At the PET-OMat-S (machine-learned potential) level, CuPt-ordered In0.5Ga0.5Sb(11-20) surface (film thickness 8.9 Å) shows a surface energy γ of 0.36 J/m2.
According to PET-OMat-S (machine-learned potential), PbAg(110) surface (Pm-3m, No. 221) (film thickness 12.9 Å) has a surface energy γ of 0.30 J/m2.
At the MACE-MPA-0 (machine-learned potential) level, the (110) surface of chalcopyrite CuAlS2 (I-42d) (5.7 Å film) shows a surface energy γ of 0.47 J/m2.
According to GGA-PBE, Fe3Si(110) surface (Fm-3m, No. 225) (film thickness 5.9 Å) (remark: doubtful: it includes the strain energy of another functional's geometry) has a surface energy γ of 2.33 J/m2.